According to r2SCAN, an O atom (neighbours Zn at 1.93 Å (which has 2 O), Zn at 1.94 Å (4 O), Ga at 2.04 Å (4 O), Zn at 2.14 Å (4 O); 2.66 Å from the defect) at an O vacancy holding one H (charge 0; as H on metal; the missing O was bonded to 1 Ga and 3 Zn; nearest metals Ga at 2.0 Å, Zn at 2.0 Å, Zn at 2.5 Å, Zn at 2.5 Å and Zn at 2.8 Å) in amorphous oxide of Ga and Zn in the atomic ratio 1:2 (remark: a learned potential made the glass; this form is never the stable one in HSE06) has a s-orbital spin population in the atom's PAW sphere of 0.003 electrons and a spin-up minus spin-down p occupancy of the atom's PAW sphere of 0.044 electrons.
At the HSE06 on r2SCAN geometries level, an In atom (neighbours O at 2.11, 2.14 and 2.19 Å; H at 1.91 Å; nearest metal Zn at 3.06 Å; 1.91 Å from the defect) with the most spin in its sphere at an O vacancy with one H 3.6 Å away (charge 0; as H on metal; the missing O was bonded to 3 In; the metals nearest to the vacant site are In at 2.0 Å, In at 2.0 Å, In at 2.7 Å, In at 3.4 Å and In at 3.5 Å) in amorphous oxide of In and Zn in the atomic ratio 2:1 (remark: a learned potential made the glass; it may ionize in a larger cell; this form is never the stable one in HSE06) shows a s-orbital spin population in the atom's PAW sphere of 0.093 electrons, a spin-up minus spin-down p occupancy of the atom's PAW sphere of 0.085 electrons and an on-site d spin population (PAW sphere) of 0.004 electrons.
According to HSE06 on r2SCAN geometries, an H atom (neighbours Zn at 1.89 Å (which has 3 O), In at 2.12 Å (4 O), In at 2.16 Å (4 O), In at 2.17 Å (5 O); nearest O at 2.60 and 2.63 Å) at an O vacancy holding one H (charge 0; as H on metal; the missing O was bonded to 3 In and 1 Zn; nearest metals Zn at 1.8 Å, In at 1.9 Å, In at 2.3 Å, In at 2.3 Å and Ga at 3.5 Å) in amorphous InGaZnO4 (remark: a learned potential made the glass; it may ionize in a larger cell; this form is never the stable one in HSE06) has a s-orbital spin population in the atom's PAW sphere of 0.029 electrons.
At the r2SCAN level, an In atom (neighbours O at 2.08, 2.19, 2.22, 2.23, 2.25 and 2.61 Å; nearest metal Ga at 3.09 Å; 3.42 Å from the defect) at an O vacancy with one H 2.7 Å away (charge 0; as H on metal; the missing O was bonded to 2 In and 2 Ga; the metals nearest to the vacant site are In at 1.9 Å, Ga at 2.1 Å, In at 2.2 Å, Ga at 2.5 Å and Ga at 3.6 Å) in amorphous oxide of In and Ga in the atomic ratio 2:1 (remark: a learned potential made the glass; this form is never the stable one in HSE06) shows a s-orbital spin population in the atom's PAW sphere of 0.002 electrons, a spin-up minus spin-down p occupancy of the atom's PAW sphere of 0.002 electrons and an on-site d spin population (PAW sphere) of 0.000 electrons.
According to LAK on r2SCAN geometries, an H atom (neighbours Ga at 1.67 Å (which has 4 O), In at 2.12 Å (4 O); nearest O at 2.55 and 2.66 Å) at an O vacancy holding one H (charge 0; as H on metal; the missing O was bonded to 1 In and 2 Ga; nearest metals Ga at 1.7 Å, In at 2.2 Å, Ga at 2.8 Å, Ga at 2.8 Å and Ga at 3.3 Å) in a-InGaZnO (In:Ga:Zn = 1:3:2) (remark: a learned potential made the glass; this form is never the stable one in HSE06) has a s-orbital spin population in the atom's PAW sphere of 0.002 electrons.
At the HSE06 on r2SCAN geometries level, an O atom (neighbours Ga at 1.79 Å (which has 3 O), Ga at 1.84 Å (5 O), Ga at 2.22 Å (5 O); 4.27 Å from the defect) at an O vacancy holding one H (charge 0; as H on metal; the missing O was bonded to 4 Ga; nearest metals Ga at 1.9 Å, Ga at 2.1 Å, Ga at 2.5 Å, Ga at 2.5 Å and Ga at 2.6 Å) in amorphous oxide of In and Ga in the atomic ratio 1:5 (remark: a learned potential made the glass; it may ionize in a larger cell; this form is never the stable one in HSE06) shows a s-orbital spin population in the atom's PAW sphere of 0.009 electrons and a spin-up minus spin-down p occupancy of the atom's PAW sphere of 0.043 electrons.
At the HSE06 on r2SCAN geometries level, a Zn atom (neighbours O at 1.95, 1.97 and 1.97 Å; nearest metal Zn at 2.72 Å; 2.11 Å from the defect) at an O vacancy (charge +1; the missing O was bonded to 4 Zn; nearest metals Zn at 1.8 Å, Zn at 2.1 Å, Zn at 3.1 Å, Zn at 3.2 Å and In at 3.4 Å) in a-InGaZnO (In:Ga:Zn = 1:1:4) (remark: a learned potential made the glass; it may ionize in a larger cell; this form is never the stable one in HSE06) shows a s-orbital spin population in the atom's PAW sphere of 0.061 electrons, a spin-up minus spin-down p occupancy of the atom's PAW sphere of 0.052 electrons and an on-site d spin population (PAW sphere) of 0.003 electrons.
According to LAK on r2SCAN geometries, a Ga atom (neighbours O at 1.87, 1.90 and 1.90 Å; nearest metal Ga at 3.03 Å; 1.72 Å from the defect) with the most spin in its sphere at an O vacancy with one H 2.3 Å away (charge 0; as H on metal; the missing O was bonded to 1 In and 2 Ga; the metals nearest to the vacant site are Ga at 1.7 Å, Ga at 2.0 Å, In at 2.2 Å, Zn at 3.1 Å and Ga at 3.2 Å) in a-InGaZnO (In:Ga:Zn = 1:4:1) (remark: a learned potential made the glass; this form is never the stable one in HSE06) has a s-orbital spin population in the atom's PAW sphere of 0.157 electrons, a spin-up minus spin-down p occupancy of the atom's PAW sphere of 0.121 electrons and an on-site d spin population (PAW sphere) of 0.004 electrons.
At the r2SCAN level, a Zn atom (neighbours O at 1.93, 1.99 and 2.06 Å; nearest metal Ga at 2.86 Å; 2.28 Å from the defect) with the most spin in its sphere at an O vacancy holding one H (charge 0; as H on metal; the missing O was bonded to 2 Ga and 1 Zn; nearest metals Ga at 1.7 Å, Ga at 1.9 Å, Zn at 2.3 Å, Zn at 3.0 Å and Zn at 3.3 Å) in amorphous oxide of Ga and Zn in the atomic ratio 1:1 (remark: a learned potential made the glass; it may ionize in a larger cell; this form is never the stable one in HSE06) shows a s-orbital spin population in the atom's PAW sphere of 0.076 electrons, a spin-up minus spin-down p occupancy of the atom's PAW sphere of 0.052 electrons and an on-site d spin population (PAW sphere) of 0.005 electrons.
According to LAK on r2SCAN geometries, a Zn atom (neighbours O at 1.91, 1.91 and 2.15 Å; nearest metal Ga at 2.78 Å; 1.67 Å from the defect) at an O vacancy holding one H (charge 0; as H on metal; the missing O was bonded to 1 In, 1 Ga and 1 Zn; nearest metals Zn at 1.7 Å, Ga at 1.8 Å, In at 2.3 Å, Zn at 3.4 Å and Zn at 3.5 Å) in a-InGaZnO (In:Ga:Zn = 5:1:6) (remark: a learned potential made the glass; it may ionize in a larger cell; this form is never the stable one in HSE06) has a s-orbital spin population in the atom's PAW sphere of 0.027 electrons, a spin-up minus spin-down p occupancy of the atom's PAW sphere of 0.042 electrons and an on-site d spin population (PAW sphere) of 0.017 electrons.
At the LAK on r2SCAN geometries level, an In atom (neighbours O at 2.10, 2.12, 2.14, 2.15 and 2.18 Å; nearest metal Zn at 3.10 Å; 4.58 Å from the defect) at an O vacancy with one H 3.3 Å away (charge 0; as H on metal; the missing O was bonded to 1 Ga and 3 Zn; the metals nearest to the vacant site are Ga at 1.7 Å, In at 1.9 Å, Zn at 2.2 Å, Ga at 3.3 Å and In at 3.8 Å) in a-InGaZnO (In:Ga:Zn = 3:2:1) (remark: a learned potential made the glass; this form is never the stable one in HSE06) shows a s-orbital spin population in the atom's PAW sphere of 0.002 electrons, a spin-up minus spin-down p occupancy of the atom's PAW sphere of 0.002 electrons and an on-site d spin population (PAW sphere) of 0.001 electrons.
At the HSE06 on r2SCAN geometries level, an In atom (neighbours O at 2.05, 2.06, 2.11, 2.14 and 2.60 Å; nearest metal Ga at 3.09 Å; 2.29 Å from the defect) at an O vacancy with one H 2.9 Å away (charge 0; as H on metal; the missing O was bonded to 2 In, 1 Ga and 1 Zn; the metals nearest to the vacant site are Ga at 1.6 Å, In at 2.2 Å, In at 2.3 Å, Zn at 2.4 Å and Ga at 3.2 Å) in a-InGaZnO (In:Ga:Zn = 3:1:1) (remark: a learned potential made the glass; the structure isn't a minimum in HSE06; it may ionize in a larger cell; this form is never the stable one in HSE06) shows a s-orbital spin population in the atom's PAW sphere of 0.003 electrons, a spin-up minus spin-down p occupancy of the atom's PAW sphere of 0.001 electrons and an on-site d spin population (PAW sphere) of 0.003 electrons.
According to LAK on r2SCAN geometries, an H atom (neighbours Ga at 1.56 Å (which has 3 O); nearest O at 2.81 and 2.85 Å) at an O vacancy holding one H (charge 0; as H on metal; the missing O was bonded to 2 In and 1 Ga; nearest metals In at 2.1 Å, Ga at 2.2 Å, In at 2.4 Å, Zn at 3.8 Å and In at 3.9 Å) in a-InGaZnO (In:Ga:Zn = 10:1:1) (remark: a learned potential made the glass; it may ionize in a larger cell; this form is never the stable one in HSE06) has a s-orbital spin population in the atom's PAW sphere of 0.015 electrons.
According to r2SCAN, an In atom (neighbours O at 2.08, 2.08, 2.11, 2.12 and 2.25 Å; nearest metal Ga at 3.17 Å; 4.44 Å from the defect) at an O vacancy with one H 3.4 Å away (charge 0; as H on metal; the missing O was bonded to 2 In and 2 Ga; the metals nearest to the vacant site are In at 2.2 Å, In at 2.3 Å, Zn at 2.4 Å, In at 2.7 Å and Ga at 3.2 Å) in amorphous In-Ga-Zn oxide (In:Ga:Zn = 2:3:1) (remark: a learned potential made the glass; this form is never the stable one in HSE06) has a s-orbital spin population in the atom's PAW sphere of 0.004 electrons, a spin-up minus spin-down p occupancy of the atom's PAW sphere of 0.002 electrons and an on-site d spin population (PAW sphere) of 0.001 electrons.
According to HSE06 on r2SCAN geometries, a Ga atom (neighbours O at 1.85 and 1.88 Å; H at 1.71 Å; nearest metal Ga at 3.01 Å; 1.71 Å from the defect) with the most spin in its sphere at an O vacancy holding one H (charge 0; as H on metal; the missing O was bonded to 3 Ga; nearest metals Ga at 1.9 Å, Ga at 2.2 Å, Ga at 2.3 Å, Ga at 3.0 Å and Ga at 3.5 Å) in non-crystalline Ga2O3 (remark: a learned potential made the glass; this form is never the stable one in HSE06) has a s-orbital spin population in the atom's PAW sphere of 0.220 electrons, a spin-up minus spin-down p occupancy of the atom's PAW sphere of 0.127 electrons and an on-site d spin population (PAW sphere) of 0.004 electrons.
At the r2SCAN level, an H atom (neighbours Ga at 1.68 Å (which has 4 O), Zn at 1.76 Å (4 O); nearest O at 2.43 and 2.51 Å) at an O vacancy with one H 2.3 Å away (charge 0; as H on metal; the missing O was bonded to 3 Ga; the metals nearest to the vacant site are Ga at 1.8 Å, Ga at 2.0 Å, Ga at 2.2 Å, Ga at 3.1 Å and Zn at 3.4 Å) in amorphous oxide of Ga and Zn in the atomic ratio 5:1 (remark: a learned potential made the glass; this form is never the stable one in HSE06) shows a s-orbital spin population in the atom's PAW sphere of 0.013 electrons.